DFT results

Task: estimate the r²SCAN+U result for CaNiO$_{6}$Si$_{2}$ (C2/c).
Answer: Ca-projected ⟨ω$_{ph}$⟩ 215 cm⁻¹, Ni-projected ⟨ω$_{ph}$⟩ 225 cm⁻¹, Si-projected ⟨ω$_{ph}$⟩ 586 cm⁻¹ and O-projected ⟨ω$_{ph}$⟩ 511 cm⁻¹

Task: estimate the r²SCAN result for P$_{2}$S$_{6}$Zr (P4$_{2}$/m).
Answer: Zr-projected ⟨ω$_{ph}$⟩ 156 cm⁻¹, P-projected ⟨ω$_{ph}$⟩ 411 cm⁻¹ and S-projected ⟨ω$_{ph}$⟩ 246 cm⁻¹

Q: What does r²SCAN give for half-Heusler BiNiSc?
A: The Sc-projected ⟨ω$_{ph}$⟩ is 205 cm⁻¹, the Ni-projected ⟨ω$_{ph}$⟩ is 174 cm⁻¹ and the Bi-projected ⟨ω$_{ph}$⟩ is 104 cm⁻¹.

Task: estimate the r²SCAN result for cesium sodium erbium fluoride (Cs$_{2}$NaErF$_{6}$) (Fm$\bar{3}$m).
Answer: Cs-projected ⟨ω$_{ph}$⟩ 69 cm⁻¹, Na-projected ⟨ω$_{ph}$⟩ 188 cm⁻¹, Er-projected ⟨ω$_{ph}$⟩ 138 cm⁻¹ and F-projected ⟨ω$_{ph}$⟩ 232 cm⁻¹

Task: estimate the r²SCAN+rVV10 result for Ge$_{2}$P$_{4}$Sr$_{3}$ (P2$_{1}$/c).
Answer: Sr-projected ⟨ω$_{ph}$⟩ 114 cm⁻¹, Ge-projected ⟨ω$_{ph}$⟩ 186 cm⁻¹ and P-projected ⟨ω$_{ph}$⟩ 245 cm⁻¹

Q: What does r²SCAN give for GeRuTe (P2$_{1}$/c)?
A: The Ge-projected ⟨ω$_{ph}$⟩ is 179 cm⁻¹, the Ru-projected ⟨ω$_{ph}$⟩ is 193 cm⁻¹ and the Te-projected ⟨ω$_{ph}$⟩ is 154 cm⁻¹.

Task: estimate the r²SCAN+U result for O$_{14}$P$_{4}$SrV$_{2}$ (P$\bar{1}$).
Answer: Sr-projected ⟨ω$_{ph}$⟩ 107 cm⁻¹, V-projected ⟨ω$_{ph}$⟩ 307 cm⁻¹, P-projected ⟨ω$_{ph}$⟩ 644 cm⁻¹ and O-projected ⟨ω$_{ph}$⟩ 525 cm⁻¹

Q: What does r²SCAN give for magnesium ruthenium oxide (MgRu$_{2}$O$_{6}$) (P321)?
A: The arithmetic mean of the phonon frequencies is 402 cm⁻¹, the Θ$_{D}$ from the first moment of the phonon DOS is 772 K, the largest gap in the vibrational density of states (VDOS) is 0 cm⁻¹, the zero-point vibrational energy is 74.8 meV/atom and the heat capacity per unit mass at constant volume and 298 K is 0.506 J g⁻¹ K⁻¹.

Task: estimate the r²SCAN+U result for CoGeO$_{6}$Y$_{2}$ (P2$_{1}$/c).
Answer: Y-projected ⟨ω$_{ph}$⟩ 185 cm⁻¹, Co-projected ⟨ω$_{ph}$⟩ 218 cm⁻¹, Ge-projected ⟨ω$_{ph}$⟩ 284 cm⁻¹ and O-projected ⟨ω$_{ph}$⟩ 437 cm⁻¹

Q: What does r²SCAN give for indium gallium oxide (InGaO$_{2}$) (R$\bar{3}$m)?
A: The arithmetic mean of the phonon frequencies is 312 cm⁻¹, the Θ$_{D}$ from the first moment of the phonon DOS is 599 K, the largest gap in the vibrational density of states (VDOS) is 0 cm⁻¹, the zero-point vibrational energy is 58.1 meV/atom and the heat capacity per unit mass at constant volume and 298 K is 0.372 J g⁻¹ K⁻¹.

Task: estimate the r²SCAN result for Ga$_{4}$O$_{8}$Si (C2/m).
Answer: Ga-projected ⟨ω$_{ph}$⟩ 253 cm⁻¹, Si-projected ⟨ω$_{ph}$⟩ 455 cm⁻¹ and O-projected ⟨ω$_{ph}$⟩ 513 cm⁻¹

Q: What does r²SCAN give for clinopyroxene GeMgO$_{3}$?
A: The Mg-projected ⟨ω$_{ph}$⟩ is 324 cm⁻¹, the Ge-projected ⟨ω$_{ph}$⟩ is 300 cm⁻¹ and the O-projected ⟨ω$_{ph}$⟩ is 491 cm⁻¹.

Task: estimate the r²SCAN result for anti-bixbyite N$_{2}$Zn$_{3}$.
Answer: arithmetic mean of the phonon frequencies 282 cm⁻¹, Θ$_{D}$ from the first moment of the phonon DOS 540 K, largest gap in the vibrational density of states (VDOS) 75 cm⁻¹, zero-point vibrational energy 52.4 meV/atom and heat capacity per unit mass at constant volume and 298 K 0.463 J g⁻¹ K⁻¹

Q: What does r²SCAN+U give for melilite-type MnO$_{7}$Si$_{2}$Sr$_{2}$?
A: The Sr-projected ⟨ω$_{ph}$⟩ is 127 cm⁻¹, the Mn-projected ⟨ω$_{ph}$⟩ is 210 cm⁻¹, the Si-projected ⟨ω$_{ph}$⟩ is 588 cm⁻¹ and the O-projected ⟨ω$_{ph}$⟩ is 468 cm⁻¹.

Q: What does r²SCAN give for NiAs-type MnSb (P6$_{3}$/mmc)?
A: The Mn-projected ⟨ω$_{ph}$⟩ is 164 cm⁻¹ and the Sb-projected ⟨ω$_{ph}$⟩ is 108 cm⁻¹.

Q: What does r²SCAN give for zirconium telluride (ZrTe) (P$\bar{6}$m2)?
A: The Zr-projected ⟨ω$_{ph}$⟩ is 165 cm⁻¹ and the Te-projected ⟨ω$_{ph}$⟩ is 139 cm⁻¹.

Task: estimate the r²SCAN result for Ba$_{2}$OP$_{2}$Zn$_{2}$ (C2/m).
Answer: Ba-projected ⟨ω$_{ph}$⟩ 89 cm⁻¹, Zn-projected ⟨ω$_{ph}$⟩ 146 cm⁻¹, P-projected ⟨ω$_{ph}$⟩ 238 cm⁻¹ and O-projected ⟨ω$_{ph}$⟩ 283 cm⁻¹

Task: estimate the r²SCAN result for the V-Pd compound VPd$_{2}$ (Immm).
Answer: V-projected ⟨ω$_{ph}$⟩ 195 cm⁻¹ and Pd-projected ⟨ω$_{ph}$⟩ 151 cm⁻¹

Q: What does r²SCAN give for InNOZn (Pmc2$_{1}$)?
A: The Zn-projected ⟨ω$_{ph}$⟩ is 178 cm⁻¹, the In-projected ⟨ω$_{ph}$⟩ is 157 cm⁻¹, the O-projected ⟨ω$_{ph}$⟩ is 415 cm⁻¹ and the N-projected ⟨ω$_{ph}$⟩ is 519 cm⁻¹.

Q: What does r²SCAN+rVV10 give for gallium bismuth arsenide (Ga$_{4}$BiAs$_{3}$) (P$\bar{4}$3m)?
A: The arithmetic mean of the phonon frequencies is 163 cm⁻¹, the Θ$_{D}$ from the first moment of the phonon DOS is 313 K, the largest gap in the vibrational density of states (VDOS) is 0 cm⁻¹, the zero-point vibrational energy is 30.3 meV/atom and the heat capacity per unit mass at constant volume and 298 K is 0.263 J g⁻¹ K⁻¹.

Task: estimate the r²SCAN result for GeS$_{4}$Zn$_{2}$ (I$\bar{4}$2m).
Answer: Zn-projected ⟨ω$_{ph}$⟩ 146 cm⁻¹, Ge-projected ⟨ω$_{ph}$⟩ 213 cm⁻¹ and S-projected ⟨ω$_{ph}$⟩ 266 cm⁻¹

Q: What does r²SCAN give for Ag$_{3}$Ge$_{3}$P$_{6}$Sn$_{2}$ (I$\bar{4}$3m)?
A: The Ag-projected ⟨ω$_{ph}$⟩ is 84 cm⁻¹, the Sn-projected ⟨ω$_{ph}$⟩ is 113 cm⁻¹, the Ge-projected ⟨ω$_{ph}$⟩ is 193 cm⁻¹ and the P-projected ⟨ω$_{ph}$⟩ is 290 cm⁻¹.

Q: What does r²SCAN+rVV10 give for Cl$_{2}$H$_{8}$N$_{4}$Zn (C2/m)?
A: The Zn-projected ⟨ω$_{ph}$⟩ is 141 cm⁻¹, the N-projected ⟨ω$_{ph}$⟩ is 648 cm⁻¹, the H-projected ⟨ω$_{ph}$⟩ is 1802 cm⁻¹ and the Cl-projected ⟨ω$_{ph}$⟩ is 141 cm⁻¹.

Q: What does r²SCAN+rVV10 give for Cs$_{2}$P$_{2}$Se$_{6}$ (Immm)?
A: The Cs-projected ⟨ω$_{ph}$⟩ is 58 cm⁻¹, the P-projected ⟨ω$_{ph}$⟩ is 368 cm⁻¹ and the Se-projected ⟨ω$_{ph}$⟩ is 124 cm⁻¹.

Q: What does r²SCAN+rVV10 give for orthorhombic Ga$_{2}$Se$_{3}$?
A: The Ga-projected ⟨ω$_{ph}$⟩ is 176 cm⁻¹ and the Se-projected ⟨ω$_{ph}$⟩ is 151 cm⁻¹.

Task: estimate the r²SCAN result for Suzuki-type CdCl$_{8}$Na$_{6}$.
Answer: Na-projected ⟨ω$_{ph}$⟩ 154 cm⁻¹, Cd-projected ⟨ω$_{ph}$⟩ 100 cm⁻¹ and Cl-projected ⟨ω$_{ph}$⟩ 146 cm⁻¹

Task: estimate the r²SCAN result for La2BiCuS5 (Pnma).
Answer: La-projected ⟨ω$_{ph}$⟩ 105 cm⁻¹, Bi-projected ⟨ω$_{ph}$⟩ 82 cm⁻¹, Cu-projected ⟨ω$_{ph}$⟩ 102 cm⁻¹ and S-projected ⟨ω$_{ph}$⟩ 215 cm⁻¹

Q: What does r²SCAN give for terbium scandium oxide (TbScO$_{3}$) (Pnma)?
A: The Tb-projected ⟨ω$_{ph}$⟩ is 130 cm⁻¹, the Sc-projected ⟨ω$_{ph}$⟩ is 305 cm⁻¹ and the O-projected ⟨ω$_{ph}$⟩ is 409 cm⁻¹.

Task: estimate the r²SCAN+rVV10 result for zinc bromide (ZnBr$_{2}$) (I4$_{1}$/acd).
Answer: Zn-projected ⟨ω$_{ph}$⟩ 149 cm⁻¹ and Br-projected ⟨ω$_{ph}$⟩ 113 cm⁻¹

Task: estimate the r²SCAN result for B$_{6}$Ba$_{7}$NbO$_{18}$ (R$\bar{3}$).
Answer: Ba-projected ⟨ω$_{ph}$⟩ 98 cm⁻¹, Nb-projected ⟨ω$_{ph}$⟩ 232 cm⁻¹, B-projected ⟨ω$_{ph}$⟩ 877 cm⁻¹ and O-projected ⟨ω$_{ph}$⟩ 439 cm⁻¹

Task: estimate the r²SCAN result for GeN$_{4}$SiZn$_{2}$ (I$\bar{4}$).
Answer: Zn-projected ⟨ω$_{ph}$⟩ 190 cm⁻¹, Ge-projected ⟨ω$_{ph}$⟩ 285 cm⁻¹, Si-projected ⟨ω$_{ph}$⟩ 524 cm⁻¹ and N-projected ⟨ω$_{ph}$⟩ 621 cm⁻¹

Task: estimate the r²SCAN result for GeO2 (Pna21).
Answer: Ge-projected ⟨ω$_{ph}$⟩ 300 cm⁻¹ and O-projected ⟨ω$_{ph}$⟩ 492 cm⁻¹